Computed values

* CuSSb [Pmn2$_1$, No. 31]: r2SCAN meta-GGA mean Bader charge (Cu) 0.35 e, mean Bader charge (Sb) 0.47 e, mean Bader charge (S) -0.82 e